Simulation summary

## SnSe2 on WTe2
HSE06 with r2SCAN's spin-orbit shift results
remark: unreliable, as it has next to no gap
theoretical energy gap of WTe2: 1.14 eV
theoretical energy gap of SnSe2: 1.45 eV

## junction between AlAs0.625Sb0.375 and GaAs0.4375Sb0.5625 on GaAs0.4375Sb0.5625(001)
HSE06 with spin–orbit coupling results
CBO (GaAs0.4375Sb0.5625 relative to AlAs0.625Sb0.375): -0.277 eV
VBO (AlAs0.625Sb0.375 relative to GaAs0.4375Sb0.5625): -0.541 eV
theoretical energy gap of AlAs0.625Sb0.375: 1.49 eV
theoretical energy gap of GaAs0.4375Sb0.5625: 0.675 eV

## P63/mmc La(0001) on P63/mmc Al5C3N(0001)
r2SCAN+rVV10 results
remark: this method failed a lab check: work of separation
ideal work of separation: 1.22 J/m2

## junction between Si0.125Ge0.875 and In0.3125Al0.3125Ga0.375P0.875Sb0.125 on Ge(110)
HSE06 with spin–orbit coupling results
VBO (Si0.125Ge0.875 relative to In0.3125Al0.3125Ga0.375P0.875Sb0.125): 0.769 eV
theoretical energy gap of Si0.125Ge0.875: 0.767 eV
theoretical energy gap of In0.3125Al0.3125Ga0.375P0.875Sb0.125: 1.79 eV

## WSTe on MoTeS
HSE06 with r2SCAN's spin-orbit shift results
remark: unreliable, as it has next to no gap
theoretical energy gap of MoTeS: 1.49 eV
theoretical energy gap of WSTe: 1.65 eV

## cubic HfB12(111)/monoclinic ZnSiO3(100) interface
r2SCAN+rVV10 results
shortest nearest-neighbour distance across the interface: 1.41 Å

## face-centered cubic Pt(100)/orthorhombic Bi2GeO5(100) interface, coincidence cell 2
r2SCAN+rVV10 results
remark: this method failed a lab check: work of separation
ideal work of separation: 1.60 J/m2

## cubic InSb(110)/cubic ZnAl2O4(110) interface
r2SCAN+rVV10 results
ideal work of separation: 0.582 J/m2
shortest nearest-neighbour distance across the interface: 2.12 Å
interfacial dipole: -0.303 eV

## Mo0.25W0.75Te2/MoSi2N4 van der Waals heterostructure
r2SCAN+rVV10 with HSE06 band edges results
CBO (Mo0.25W0.75Te2 relative to MoSi2N4): 0.0453 eV

## hexagonal CdSe(10-10)/β-BaB2O4(11-20) interface
r2SCAN+rVV10 results
ideal work of separation: 0.968 J/m2
shortest nearest-neighbour distance across the interface: 2.26 Å
interfacial dipole: 2.22 eV

## trigonal ZrS2(0001)/cubic Si(111) interface
r2SCAN+rVV10 results
shortest nearest-neighbour distance across the interface: 2.20 Å

## P21/m MoTe2(001) on Pm-3m SrTiO3(110)
r2SCAN+rVV10 with HSE06 band edges results
remark: this method failed a lab check: a barrier's change between two metals on one substrate
barrier height Φ_Bn: 0.783 eV
barrier height Φ_Bp: 2.55 eV